Relaxed structures from a DFT study of CH3C(CH2)NCCH3 adsorbed on Al/Cu-terminated θ-CuAl2(101)

They can include metastable forms and reference structures, such as a clean host or a free molecule. Learned potentials proposed many of the starting structures, and made any amorphous part.

A slab (Al48C5Cu24H8N), relaxed in rev-vdW-DF2 with the first 30 atoms held:
86
Lattice="12.0884 0 0 -3.0221 11.6434 0 0 0 25" pbc="T T F"
Al 3.979 2.763 6
Al 10.023 2.763 6
Al 0.957 6.644 6
Al 7.001 6.644 6
Al -2.065 10.525 6
Al 3.979 10.525 6
Cu 0 1.254 6.348
Cu 6.044 1.254 6.348
Cu 3.022 5.135 6.348
Cu 9.066 5.135 6.348
Cu 0 9.016 6.348
Cu 6.044 9.016 6.348
Al 0.957 3.626 6.696
Al 7.001 3.626 6.696
Al 3.979 7.507 6.696
Al 10.023 7.507 6.696
Al 0.957 11.388 6.696
Al 7.001 11.388 6.696
Al 2.065 1.235 7.896
Al 8.11 1.235 7.896
Al -0.957 5.116 7.896
Al 5.088 5.116 7.896
Al 2.065 8.997 7.896
Al 8.11 8.997 7.896
Cu 3.022 3.607 8.244
Cu 9.066 3.607 8.244
Cu 0 7.488 8.244
Cu 6.044 7.488 8.244
Cu 3.022 11.369 8.244
Cu 9.066 11.369 8.244
Al 5.069 2.083 8.566
Al 11.132 2.074 8.593
Al 2.053 5.958 8.579
Al 8.066 5.952 8.571
Al 5.064 9.836 8.628
Al -0.987 9.851 8.586
Al 0.967 3.583 9.718
Al 7 3.573 9.74
Al 10.026 7.425 9.67
Al 7.016 11.345 9.741
Al 3.981 7.44 9.754
Al 0.957 11.348 9.78
Cu 3.011 2.041 10.133
Cu 9.066 2.05 10.126
Cu -0.015 5.909 10.135
Cu 6.009 5.918 10.127
Cu 2.979 9.816 10.191
Cu 9.055 9.81 10.211
Al 1.014 0.455 10.505
Al 7.03 0.503 10.499
Al 3.963 4.393 10.491
Al 10.047 4.362 10.487
Al 0.923 8.213 10.523
Al 6.934 8.278 10.505
Al 5.116 2.075 11.558
Al 8.023 5.762 11.639
Al 11.106 1.968 11.672
Al 2.012 5.86 11.661
Al 5.035 9.806 11.716
Al -1.119 9.479 11.78
Cu 8.972 7.995 11.886
Cu 9.076 0.468 12.016
Cu -0.004 4.298 12.025
Cu 6.043 4.317 12.033
Cu 3.075 8.152 12.017
Cu 3.16 0.609 12.081
Al 1.727 2.635 12.267
Al 7.763 2.587 12.331
Al -1.36 6.37 12.329
Al 1.565 10.112 12.285
Al 7.766 10.415 12.321
Al 4.693 6.383 12.354
N -1.068 10.345 13.537
C 0.244 10.931 13.6
H 8.878 8.79 14.086
C 8.718 9.881 14.115
C -2.126 10.639 14.282
H 1.406 1.039 14.702
H 7.983 10.109 14.899
H 1.913 11.471 14.855
C 0.833 11.284 14.956
C 0.868 0.198 15.174
H 3.424 0.538 15.427
H 11.918 0.5 15.363
H 0.707 10.44 15.659
H 1.345 0.005 16.147

A slab (Al48C5Cu24H8N), relaxed in rev-vdW-DF2 with the first 30 atoms held:
86
Lattice="12.0884 0 0 -3.0221 11.6434 0 0 0 25" pbc="T T F"
Al 3.979 2.763 6
Al 10.023 2.763 6
Al 0.957 6.644 6
Al 7.001 6.644 6
Al -2.065 10.525 6
Al 3.979 10.525 6
Cu 0 1.254 6.348
Cu 6.044 1.254 6.348
Cu 3.022 5.135 6.348
Cu 9.066 5.135 6.348
Cu 0 9.016 6.348
Cu 6.044 9.016 6.348
Al 0.957 3.626 6.696
Al 7.001 3.626 6.696
Al 3.979 7.507 6.696
Al 10.023 7.507 6.696
Al 0.957 11.388 6.696
Al 7.001 11.388 6.696
Al 2.065 1.235 7.896
Al 8.11 1.235 7.896
Al -0.957 5.116 7.896
Al 5.088 5.116 7.896
Al 2.065 8.997 7.896
Al 8.11 8.997 7.896
Cu 3.022 3.607 8.244
Cu 9.066 3.607 8.244
Cu 0 7.488 8.244
Cu 6.044 7.488 8.244
Cu 3.022 11.369 8.244
Cu 9.066 11.369 8.244
Al 5.064 2.078 8.584
Al 11.124 2.095 8.583
Al 2.037 5.96 8.588
Al 8.107 5.973 8.592
Al -0.985 9.841 8.595
Al 5.054 9.823 8.609
Al 7.002 3.568 9.742
Al 0.968 11.334 9.742
Al 6.98 11.367 9.666
Al 0.974 3.563 9.755
Al 3.977 7.434 9.76
Al 10.058 7.455 9.779
Cu 2.999 2.034 10.137
Cu 9.041 2.048 10.131
Cu 6.023 5.92 10.135
Cu -0.015 5.916 10.151
Cu 2.985 9.795 10.152
Cu 9.058 9.79 10.18
Al 0.968 0.442 10.529
Al 6.994 0.505 10.493
Al 10.056 4.337 10.467
Al 3.97 4.374 10.502
Al 7.014 8.257 10.525
Al 0.853 8.287 10.588
Al 5.039 1.998 11.647
Al 8.047 5.782 11.623
Al 2.012 5.885 11.635
Al 11.059 1.955 11.675
Al 5.066 9.793 11.676
Al -1.055 9.805 11.842
Cu 3.069 0.444 12.032
Cu 9.024 0.465 12.015
Cu 0.039 4.247 12.026
Cu 6.031 4.302 12.029
Cu 3.04 8.195 12.028
Cu 9.082 8.039 12.062
Al 7.824 10.579 12.178
Al 1.662 2.476 12.34
Al 7.696 2.547 12.337
Al -1.402 6.219 12.35
Al 4.666 6.391 12.336
Al 1.69 10.315 12.33
C -2.06 9.407 13.581
N 8.739 9.804 13.698
H -0.392 8.438 14.537
H 7.201 7.835 14.577
C -1.334 8.933 14.81
C 8.016 9.755 14.95
H 10.75 0.222 15.185
C 7.257 8.697 15.246
H -1.937 8.253 15.431
H -1.075 9.811 15.429
C 8.124 11.011 15.761
H -2.915 11.246 15.997
H 6.672 8.672 16.165
H 7.557 10.924 16.696

A slab (Al48C5Cu24H8N), relaxed in rev-vdW-DF2 with the first 30 atoms held:
86
Lattice="12.0884 0 0 -3.0221 11.6434 0 0 0 25" pbc="T T F"
Al 3.979 2.763 6
Al 10.023 2.763 6
Al 0.957 6.644 6
Al 7.001 6.644 6
Al -2.065 10.525 6
Al 3.979 10.525 6
Cu 0 1.254 6.348
Cu 6.044 1.254 6.348
Cu 3.022 5.135 6.348
Cu 9.066 5.135 6.348
Cu 0 9.016 6.348
Cu 6.044 9.016 6.348
Al 0.957 3.626 6.696
Al 7.001 3.626 6.696
Al 3.979 7.507 6.696
Al 10.023 7.507 6.696
Al 0.957 11.388 6.696
Al 7.001 11.388 6.696
Al 2.065 1.235 7.896
Al 8.11 1.235 7.896
Al -0.957 5.116 7.896
Al 5.088 5.116 7.896
Al 2.065 8.997 7.896
Al 8.11 8.997 7.896
Cu 3.022 3.607 8.244
Cu 9.066 3.607 8.244
Cu 0 7.488 8.244
Cu 6.044 7.488 8.244
Cu 3.022 11.369 8.244
Cu 9.066 11.369 8.244
Al 5.075 2.08 8.589
Al 11.102 2.082 8.575
Al 2.029 5.948 8.575
Al 8.098 5.965 8.586
Al 5.036 9.836 8.595
Al -0.949 9.855 8.623
Al 0.945 3.563 9.736
Al 7.01 3.559 9.733
Al 3.99 7.45 9.685
Al 6.999 11.329 9.717
Al 10.022 7.449 9.755
Al 1 11.362 9.769
Cu 9.045 2.029 10.125
Cu 3.008 2.06 10.125
Cu -0.067 5.904 10.128
Cu 6.051 5.917 10.104
Cu 9.031 9.794 10.135
Cu 3.024 9.794 10.266
Al 0.965 0.516 10.479
Al 4.008 4.391 10.542
Al 9.983 4.369 10.51
Al 0.889 8.257 10.473
Al 7.016 0.427 10.583
Al 6.91 8.321 10.564
Al 5.047 1.994 11.643
Al 11.094 1.996 11.641
Al 1.941 5.707 11.593
Al 8.052 5.892 11.685
Al -1.036 9.806 11.679
Cu 2.886 7.928 11.864
Al 5.076 9.807 11.935
Cu 3.01 0.47 12.004
Cu 9.13 0.454 12.009
Cu -0.059 4.281 12.04
Cu 6.077 4.307 12.011
Cu 9.074 8.197 12.026
Al 1.691 2.586 12.324
Al 7.744 2.56 12.292
Al -1.381 6.395 12.341
Al 5.115 6.632 12.251
Al 7.837 10.404 12.312
Al 1.59 10.283 12.358
C 4.043 7.748 13.533
N 4.391 9.124 13.682
C 3.576 9.997 14.321
C 2.152 9.852 14.385
H 5.192 11.432 14.429
H 1.717 8.853 14.475
H 6.573 0.506 14.569
H 3.579 5.931 14.61
C 3.561 7.019 14.777
C 4.177 11.276 14.819
H 1.635 10.584 15.015
H 2.538 7.268 15.104
H 4.235 7.242 15.624
H 4.244 11.229 15.92

A slab (Al48C5Cu24H8N), relaxed in rev-vdW-DF2 with the first 30 atoms held:
86
Lattice="12.0884 0 0 -3.0221 11.6434 0 0 0 25" pbc="T T F"
Al 3.979 2.763 6
Al 10.023 2.763 6
Al 0.957 6.644 6
Al 7.001 6.644 6
Al -2.065 10.525 6
Al 3.979 10.525 6
Cu 0 1.254 6.348
Cu 6.044 1.254 6.348
Cu 3.022 5.135 6.348
Cu 9.066 5.135 6.348
Cu 0 9.016 6.348
Cu 6.044 9.016 6.348
Al 0.957 3.626 6.696
Al 7.001 3.626 6.696
Al 3.979 7.507 6.696
Al 10.023 7.507 6.696
Al 0.957 11.388 6.696
Al 7.001 11.388 6.696
Al 2.065 1.235 7.896
Al 8.11 1.235 7.896
Al -0.957 5.116 7.896
Al 5.088 5.116 7.896
Al 2.065 8.997 7.896
Al 8.11 8.997 7.896
Cu 3.022 3.607 8.244
Cu 9.066 3.607 8.244
Cu 0 7.488 8.244
Cu 6.044 7.488 8.244
Cu 3.022 11.369 8.244
Cu 9.066 11.369 8.244
Al 5.062 2.074 8.592
Al 11.102 2.069 8.585
Al 2.046 5.961 8.585
Al 8.108 5.969 8.586
Al -0.945 9.88 8.592
Al 5.082 9.851 8.578
Al 0.911 3.561 9.737
Al 10.03 7.487 9.727
Al 7.03 3.571 9.753
Al 4.004 7.436 9.756
Al 0.98 11.341 9.846
Al 7.019 11.336 9.753
Cu -0.022 5.934 10.129
Cu 6.067 5.938 10.142
Cu 3.023 9.78 10.126
Cu 9.065 9.83 10.14
Cu 3.005 2.045 10.192
Cu 9.096 2.062 10.197
Al 4.072 4.422 10.423
Al 0.99 0.54 10.541
Al 7.029 0.466 10.507
Al 10.02 4.405 10.48
Al 0.979 8.258 10.455
Al 7.01 8.279 10.489
Al 5.101 2.046 11.571
Al -0.96 9.76 11.6
Al 8.085 5.909 11.669
Al 2.004 5.96 11.668
Al 5.026 9.745 11.662
Al 11.126 1.938 11.806
Cu 9.058 0.411 12.042
Cu 6.106 4.332 12.037
Cu -0.039 4.426 12.027
Cu 3.09 8.145 12.027
Cu 9.079 8.232 12.021
Cu 3.205 0.403 12.188
Al 2.236 3.332 12.156
Al 7.734 2.538 12.349
Al -1.34 6.514 12.298
Al 7.677 10.271 12.319
Al 4.77 6.424 12.375
Al 1.697 10.131 12.355
C -0.048 2.906 13.376
N 1.324 2.49 13.563
C 3.168 1.126 14.207
C 1.773 1.387 14.189
H 11.953 0.379 14.274
H 3.836 1.992 14.255
H 10.268 3.615 14.398
C -0.822 3.222 14.644
H 3.496 0.296 14.835
C 0.821 0.419 14.82
H -1.759 11.058 14.859
H -0.296 3.986 15.243
H 11.12 2.338 15.29
H 0.597 0.73 15.854

A slab (Al48C5Cu24H8N), relaxed in rev-vdW-DF2 with the first 30 atoms held:
86
Lattice="12.0884 0 0 -3.0221 11.6434 0 0 0 25" pbc="T T F"
Al 3.979 2.763 6
Al 10.023 2.763 6
Al 0.957 6.644 6
Al 7.001 6.644 6
Al -2.065 10.525 6
Al 3.979 10.525 6
Cu 0 1.254 6.348
Cu 6.044 1.254 6.348
Cu 3.022 5.135 6.348
Cu 9.066 5.135 6.348
Cu 0 9.016 6.348
Cu 6.044 9.016 6.348
Al 0.957 3.626 6.696
Al 7.001 3.626 6.696
Al 3.979 7.507 6.696
Al 10.023 7.507 6.696
Al 0.957 11.388 6.696
Al 7.001 11.388 6.696
Al 2.065 1.235 7.896
Al 8.11 1.235 7.896
Al -0.957 5.116 7.896
Al 5.088 5.116 7.896
Al 2.065 8.997 7.896
Al 8.11 8.997 7.896
Cu 3.022 3.607 8.244
Cu 9.066 3.607 8.244
Cu 0 7.488 8.244
Cu 6.044 7.488 8.244
Cu 3.022 11.369 8.244
Cu 9.066 11.369 8.244
Al 5.098 2.1 8.597
Al 11.102 2.084 8.571
Al 2.047 5.959 8.577
Al 8.086 5.976 8.59
Al -0.958 9.844 8.614
Al 5.048 9.831 8.592
Al 0.955 3.569 9.746
Al 4.005 7.435 9.716
Al 0.989 11.347 9.749
Al 7.01 11.32 9.74
Al 7.032 3.6 9.771
Al 10.03 7.431 9.764
Cu 2.993 2.046 10.11
Cu -0.014 5.919 10.146
Cu 9.029 9.779 10.133
Cu 9.031 2.07 10.181
Cu 6.03 5.923 10.158
Cu 3.03 9.823 10.26
Al 7.043 0.474 10.399
Al 0.966 0.485 10.472
Al 4.036 4.349 10.483
Al 10.023 4.386 10.51
Al 0.97 8.216 10.497
Al 6.906 8.276 10.532
Al 4.99 1.94 11.605
Al 11.152 2.047 11.564
Al 2.045 5.805 11.625
Al 8.048 5.863 11.657
Al -1.079 9.749 11.677
Cu 2.993 0.421 11.982
Cu 9.276 0.459 11.997
Cu 6.107 4.245 12.039
Cu 0.035 4.317 12.04
Cu 3.107 8.073 11.956
Cu 9.053 8.154 12.027
Al 4.847 9.988 12.141
Al 1.692 2.526 12.334
Al -1.39 6.37 12.344
Al 1.5 10.191 12.312
Al 7.681 10.191 12.326
Al 7.526 2.26 12.402
Al 4.715 6.296 12.382
C 8.079 0.697 13.621
N 4.209 11.161 13.649
H 2.835 8.916 14.248
C 2.273 9.862 14.23
C 3.09 11.06 14.346
H 5.962 1.527 14.801
H 9.542 1.771 14.808
C 8.811 0.957 14.924
H 1.429 9.829 14.928
H 4.472 0.571 15.094
C 5.57 0.561 15.149
H 9.36 0.057 15.257
H 8.125 1.241 15.744
H 5.848 0.434 16.209
